{"compound": "reaction Al(N(CH3)2)3* → Al(N(CH3)2)2* + N(CH3)2* on Al-terminated θ-CuAl2(001)", "method": "r2SCAN+rVV10//rev-vdW-DF2", "remark": "the same calculation in rev-vdW-DF2 missed its lab check", "energy barrier for the surface reaction from the adsorbed initial state [eV]": 1.09, "transition-state energy referenced to the vapor-phase reactant [eV]": -1.83}
{"compound": "Rh(PF3)(ads) → Rh(ads) + PF3(ads) on Rh(111)", "method": "rev-vdW-DF2", "remark": "this method missed its lab check", "energy barrier for the surface reaction from the adsorbed initial state [eV]": 0.14}
{"compound": "dissociation of adsorbed Mo(NH2)Cl4 into adsorbed Mo(NH)Cl4 and H on Mo/N-terminated β-Mo2N(001)", "method": "r2SCAN+rVV10//rev-vdW-DF2", "remark": "the same calculation in rev-vdW-DF2 missed its lab check; may include the slab's own magnetism", "energy barrier for the surface reaction from the adsorbed initial state [eV]": 1.63}
{"compound": "reaction Ni(cyclo[CCHCHCHCH])(CH2CHCH2)* → Ni(CH2CHCH2)* + cyclo[CCHCHCHCH]* on Ni-terminated δ-Ni2Si(100) (axes b < a < c)", "method": "optB88-vdW//rev-vdW-DF2", "remark": "the same calculation in rev-vdW-DF2 missed its lab check", "energy barrier for the surface reaction from the adsorbed initial state [eV]": 0.55}
{"compound": "reaction Mo(N(CH3)2)4* → Mo(N(CH3)2)3* + N(CH3)2* on Mo(111)", "method": "optB88-vdW//rev-vdW-DF2", "remark": "the same calculation in rev-vdW-DF2 missed its lab check", "energy barrier for the surface reaction from the adsorbed initial state [eV]": 0.00, "transition-state energy referenced to the vapor-phase reactant [eV]": -3.58}
{"compound": "dissociation of adsorbed CH3C(C)CH into adsorbed CH3CC and CH on the Si-terminated Mo5Si3(110) surface", "method": "rev-vdW-DF2", "remark": "this method missed its lab check", "energy barrier for the surface reaction from the adsorbed initial state [eV]": 0.80}
{"compound": "the reaction CF2* → CF* + F* on Ir(211)", "method": "rev-vdW-DF2", "remark": "this method missed its lab check", "energy barrier for the surface reaction from the adsorbed initial state [eV]": 0.67}
{"compound": "the reaction TiBr3* → TiBr2* + Br* on Si-terminated TiSi(210) (axes b < c < a)", "method": "rev-vdW-DF2", "remark": "this method missed its lab check", "energy barrier for the surface reaction from the adsorbed initial state [eV]": 0.48}
{"compound": "loss of one H atom from adsorbed SiHF2 to the surface, forming SiF2* and H*, on Si-terminated NiSi2(111)", "method": "r2SCAN+rVV10//rev-vdW-DF2", "remark": "the same calculation in rev-vdW-DF2 missed its lab check", "energy barrier for the surface reaction from the adsorbed initial state [eV]": 0.91}
{"compound": "SiH2Cl* ⟶ SiHCl* + H* dissociation on the mixed Ru/Si-terminated (110) facet of RuSi (CsCl type)", "method": "optB88-vdW//rev-vdW-DF2", "remark": "the same calculation in rev-vdW-DF2 missed its lab check", "energy barrier for the surface reaction from the adsorbed initial state [eV]": 0.55}
{"compound": "elementary step AlH3* → AlH2* + H* at the Al/Sc-terminated (111) surface of Al3Sc", "method": "optB88-vdW//rev-vdW-DF2", "remark": "the same calculation in rev-vdW-DF2 missed its lab check", "energy barrier for the surface reaction from the adsorbed initial state [eV]": 0.01, "transition-state energy referenced to the vapor-phase reactant [eV]": -1.85}
{"compound": "loss of one I atom from adsorbed AlClI3 to the surface, forming AlClI2* and I*, on Al-terminated Al3Ti(110)", "method": "rev-vdW-DF2", "remark": "this method missed its lab check; a bond is so stretched that an adsorbate may be little more than its pieces; further bonds break past the saddle", "energy barrier for the surface reaction from the adsorbed initial state [eV]": 0.01}
{"compound": "H transfer from adsorbed Mo(OH) to the Mo/Si-terminated tetragonal MoSi2(110) surface to give MoO* and H*", "method": "RPBE//rev-vdW-DF2", "energy barrier for the surface reaction from the adsorbed initial state [eV]": 1.44}
{"compound": "the reaction COOH* → CO* + OH* on Ru(10-11)", "method": "rev-vdW-DF2", "remark": "this method missed its lab check", "energy barrier for the surface reaction from the adsorbed initial state [eV]": 0.55}
{"compound": "scission of surface-bound CH3CCH2 into surface-bound CH3 and CH2C on the N/Ti termination of TiN(100)", "method": "RPBE//rev-vdW-DF2", "energy barrier for the surface reaction from the adsorbed initial state [eV]": 1.87}
{"compound": "elementary step C2* → 2C* on RhAl(110) terminated by both Al and Rh", "method": "RPBE//rev-vdW-DF2", "remark": "only an estimate, as no saddle converged", "energy barrier for the surface reaction from the adsorbed initial state [eV]": 3.08}
{"compound": "elementary step CH3CC* → CH2CC* + H* on the Si-terminated (011) surface of IrSi (axes b < a < c)", "method": "RPBE//rev-vdW-DF2", "energy barrier for the surface reaction from the adsorbed initial state [eV]": 1.32}
{"compound": "reaction Pt(CH3C(O)CHC(CH2)O)(acac)* → Pt(acac)* + CH3C(O)CHC(CH2)O* on Si-terminated PtSi(011) (axes b < a < c)", "system": "acac: acetylacetonate", "method": "optB88-vdW//rev-vdW-DF2", "remark": "the same calculation in rev-vdW-DF2 missed its lab check; the barrier may be far too high, as the path may not begin at the reactant's lowest pose", "energy barrier for the surface reaction from the adsorbed initial state [eV]": 0.48}
{"compound": "the reaction CH3NH2* → CH3* + NH2* on Si-terminated HfSi(210) (axes b < c < a)", "method": "rev-vdW-DF2", "remark": "this method missed its lab check", "energy barrier for the surface reaction from the adsorbed initial state [eV]": 2.11, "transition-state energy referenced to the vapor-phase reactant [eV]": 0.62}
{"compound": "elementary step CH3CHCHC(CH3)O* → CH3CCHC(CH3)O* + H* at the Al/Ni-terminated (110) surface of NiAl", "method": "r2SCAN+rVV10//rev-vdW-DF2", "remark": "the same calculation in rev-vdW-DF2 missed its lab check", "energy barrier for the surface reaction from the adsorbed initial state [eV]": 0.87, "transition-state energy referenced to the vapor-phase reactant [eV]": -0.71}
{"compound": "Nb(cyclo[CCHCHCHCH])(CO)4* → Nb(CO)4* + cyclo[CCHCHCHCH]* on Si-terminated NbSi2(10-12)", "method": "rev-vdW-DF2", "remark": "this method missed its lab check; the surface itself rearranges", "energy barrier for the surface reaction from the adsorbed initial state [eV]": 1.07}
{"compound": "loss of one F atom from adsorbed PF2 to the surface, forming PF* and F*, on Si-terminated Mo3Si(110)", "method": "optB88-vdW//rev-vdW-DF2", "remark": "the same calculation in rev-vdW-DF2 missed its lab check", "energy barrier for the surface reaction from the adsorbed initial state [eV]": 0.33}
{"compound": "the reaction SiBrI3* → SiI3* + Br* on Si-terminated tetragonal WSi2(112)", "method": "RPBE//rev-vdW-DF2", "remark": "an adsorbate has partly split; the barrier may be far too high, as the path may not begin at the reactant's lowest pose; the saddle is mainly another motion than the bond's breaking; further bonds break past the saddle", "energy barrier for the surface reaction from the adsorbed initial state [eV]": 0.86}
{"compound": "loss of one H atom from adsorbed CH3NH to the surface, forming CH2NH* and H*, on Si-terminated TaSi2(10-12)", "method": "rev-vdW-DF2", "remark": "this method missed its lab check", "energy barrier for the surface reaction from the adsorbed initial state [eV]": 1.58}